{"compound": "amorphous Ga-Zn mixed oxide with a molar Ga-to-Zn ratio of 1:2", "system": "O atom (neighbours Ga at 1.93 Å (which has 4 O), Zn at 1.95 Å (4 O), Zn at 2.00 Å (4 O), Zn at 2.11 Å (5 O); 1.43 Å from the defect) at an O vacancy (charge +2; the missing O was bonded to 1 Ga and 3 Zn; nearest metals Ga at 1.8 Å, Zn at 2.2 Å, Zn at 2.3 Å, Zn at 2.3 Å and Zn at 3.1 Å)", "method": "r²SCAN with half a core hole", "remark": "such values missed their lab check; a learned potential made the glass", "shift of the onset of the O K-edge absorption (relative to the same atom without the defect) [eV]": 0.19, "shift of the centroid of the O K-edge absorption (relative to the same atom without the defect) [eV]": -0.25}
{"compound": "amorphous In-Ga mixed oxide with a molar In-to-Ga ratio of 1:2", "system": "O atom (of a hydroxyl; neighbours Ga at 1.87 Å (which has 4 O), Ga at 2.20 Å (5 O), Ga at 2.31 Å (5 O); H at 1.008 Å; 1.01 Å from the defect) at interstitial H (charge +1; as a hydroxyl; nearest metals Ga at 2.2 Å, Ga at 2.4 Å, Ga at 2.7 Å, Ga at 2.7 Å and Ga at 2.8 Å)", "method": "r²SCAN with half a core hole", "remark": "such values missed their lab check; a learned potential made the glass; includes a lasting rearrangement of the glass", "shift of the onset of the O K-edge absorption (relative to the same atom without the defect) [eV]": 1.36, "shift of the centroid of the O K-edge absorption (relative to the same atom without the defect) [eV]": 1.23}
{"compound": "amorphous In-Zn mixed oxide with a molar In-to-Zn ratio of 1:1", "system": "O atom (of a hydroxyl; neighbours In at 2.26 Å (which has 5 O), In at 2.27 Å (6 O), In at 2.37 Å (6 O); H at 0.978 Å; 0.98 Å from the defect) at interstitial H (charge +1; as a hydroxyl; nearest metals In at 2.6 Å, In at 2.7 Å, In at 2.7 Å, In at 2.8 Å and In at 2.9 Å)", "method": "r²SCAN with half a core hole", "remark": "such values missed their lab check; a learned potential made the glass", "shift of the onset of the O K-edge absorption (relative to the same atom without the defect) [eV]": 2.43, "shift of the centroid of the O K-edge absorption (relative to the same atom without the defect) [eV]": 1.41}
{"compound": "amorphous multicomponent oxide with In, Ga and Zn cations in a mole ratio of 1:3:2", "system": "O atom (neighbours Ga at 1.87 Å (which has 4 O), Zn at 2.13 Å (5 O), Ga at 2.19 Å (5 O), In at 2.26 Å (6 O); 2.6 Å from the defect) at an O vacancy (charge +2; the missing O was bonded to 1 In and 2 Ga; nearest metals In at 2.2 Å, Ga at 2.4 Å, Ga at 2.8 Å, Ga at 2.9 Å and Zn at 3.0 Å)", "method": "r²SCAN with a full core hole", "remark": "such values missed their lab check; a learned potential made the glass", "shift of the onset of the O K-edge absorption (relative to the same atom without the defect) [eV]": 0.10, "shift of the centroid of the O K-edge absorption (relative to the same atom without the defect) [eV]": -0.25}
{"compound": "amorphous multicomponent oxide with In, Ga and Zn cations in a mole ratio of 3:2:1", "system": "O atom (neighbours Ga at 1.81 Å (which has 4 O), In at 2.07 Å (5 O), In at 2.13 Å (6 O); 3.73 Å from the defect) at an O vacancy (charge 0; the missing O was bonded to 2 In, 1 Ga and 1 Zn; nearest metals Ga at 1.5 Å, In at 2.1 Å, In at 2.6 Å, Zn at 2.9 Å and Zn at 3.0 Å)", "method": "r²SCAN with a full core hole", "remark": "such values missed their lab check; a learned potential made the glass", "shift of the onset of the O K-edge absorption (relative to the same atom without the defect) [eV]": -0.28, "shift of the centroid of the O K-edge absorption (relative to the same atom without the defect) [eV]": 0.23}
{"compound": "InGaZnO₄ (amorphous, quench rate = 3 K/ps)", "system": "O atom (neighbours Ga at 1.93 Å (which has 5 O), Ga at 1.99 Å (5 O), In at 2.26 Å (6 O), In at 2.27 Å (6 O); 1.67 Å from the defect) at an O vacancy (charge +2; the missing O was bonded to 3 Ga; nearest metals Ga at 1.6 Å, Ga at 2.1 Å, Ga at 2.7 Å, Ga at 2.7 Å and In at 3.2 Å)", "method": "LAK with a full core hole on r²SCAN geometries", "remark": "such values missed their lab check; a learned potential made the glass; includes a lasting rearrangement of the glass", "shift of the onset of the O K-edge absorption (relative to the same atom without the defect) [eV]": 0.19, "shift of the centroid of the O K-edge absorption (relative to the same atom without the defect) [eV]": 0.17}
{"compound": "amorphous Ga-Zn mixed oxide with a molar Ga-to-Zn ratio of 5:1", "system": "O atom (neighbours Ga at 1.86 Å (which has 4 O), Ga at 1.86 Å (4 O), Ga at 1.97 Å (4 O); 2.4 Å from the defect) at an O vacancy (charge 0; the missing O was bonded to 3 Ga; nearest metals Ga at 1.4 Å, Ga at 1.6 Å, Ga at 2.0 Å, Ga at 2.8 Å and Zn at 3.1 Å)", "method": "r²SCAN with a full core hole", "remark": "such values missed their lab check; a learned potential made the glass", "shift of the onset of the O K-edge absorption (relative to the same atom without the defect) [eV]": -0.20, "shift of the centroid of the O K-edge absorption (relative to the same atom without the defect) [eV]": -0.10}
{"compound": "amorphous multicomponent oxide with In, Ga and Zn cations in a mole ratio of 3:1:2", "system": "O atom (of a hydroxyl; neighbours Zn at 1.92 Å (which has 4 O), Zn at 2.03 Å (5 O), Zn at 2.15 Å (4 O); H at 0.973 Å; 0.97 Å from the defect) at interstitial H (charge +1; as a hydroxyl; nearest metals Zn at 2.4 Å, Zn at 2.5 Å, Zn at 2.7 Å, Zn at 2.8 Å and Ga at 3.1 Å)", "method": "r²SCAN with a full core hole", "remark": "such values missed their lab check; a learned potential made the glass", "shift of the onset of the O K-edge absorption (relative to the same atom without the defect) [eV]": 3.00, "shift of the centroid of the O K-edge absorption (relative to the same atom without the defect) [eV]": 1.09}
{"compound": "amorphous In-Zn oxide (In:Zn = 5:1)", "system": "O atom (of a hydroxyl; neighbours In at 2.24 Å (which has 6 O), In at 2.27 Å (6 O), In at 2.33 Å (6 O); H at 1.007 Å; 1.01 Å from the defect) at interstitial H (charge +1; as a hydroxyl; nearest metals Zn at 2.2 Å, In at 2.5 Å, In at 2.5 Å, Zn at 2.7 Å and In at 2.8 Å)", "method": "r²SCAN with a full core hole", "remark": "such values missed their lab check; a learned potential made the glass", "shift of the onset of the O K-edge absorption (relative to the same atom without the defect) [eV]": 1.93, "shift of the centroid of the O K-edge absorption (relative to the same atom without the defect) [eV]": 1.42}
{"compound": "amorphous In-Ga mixed oxide with a molar In-to-Ga ratio of 2:1", "system": "O atom (neighbours Ga at 1.88 Å (which has 5 O), Ga at 2.04 Å (5 O), In at 2.15 Å (6 O); 2.49 Å from the defect) at an O vacancy (charge 0; the missing O was bonded to 1 In and 2 Ga; nearest metals Ga at 2.0 Å, In at 2.1 Å, Ga at 2.3 Å, In at 2.4 Å and In at 3.2 Å)", "method": "r²SCAN with half a core hole", "remark": "such values missed their lab check; a learned potential made the glass", "shift of the onset of the O K-edge absorption (relative to the same atom without the defect) [eV]": -0.39, "shift of the centroid of the O K-edge absorption (relative to the same atom without the defect) [eV]": -0.31}
{"compound": "amorphous In-Ga mixed oxide with a molar In-to-Ga ratio of 1:5", "system": "O atom (of a hydroxyl; neighbours Ga at 1.96 Å (which has 5 O), In at 2.13 Å (6 O); H at 0.989 Å; 0.99 Å from the defect) at interstitial H (charge +1; as a hydroxyl; nearest metals Ga at 2.5 Å, Ga at 2.6 Å, In at 2.7 Å, Ga at 3.2 Å and Ga at 3.4 Å)", "method": "r²SCAN with half a core hole", "remark": "such values missed their lab check; a learned potential made the glass; includes a lasting rearrangement of the glass", "shift of the onset of the O K-edge absorption (relative to the same atom without the defect) [eV]": 0.94, "shift of the centroid of the O K-edge absorption (relative to the same atom without the defect) [eV]": 1.36}
{"compound": "amorphous Ga-Zn oxide (Ga:Zn = 1:5)", "system": "O atom (of a hydroxyl; neighbours Zn at 2.01 Å (which has 4 O), Zn at 2.03 Å (4 O), Zn at 2.07 Å (4 O); H at 0.968 Å; 0.97 Å from the defect) at interstitial H (charge +1; as a hydroxyl; nearest metals Zn at 2.3 Å, Zn at 2.5 Å, Zn at 2.5 Å, Zn at 2.6 Å and Zn at 2.7 Å)", "method": "r²SCAN with half a core hole", "remark": "such values missed their lab check; a learned potential made the glass", "shift of the onset of the O K-edge absorption (relative to the same atom without the defect) [eV]": 1.94, "shift of the centroid of the O K-edge absorption (relative to the same atom without the defect) [eV]": 1.35}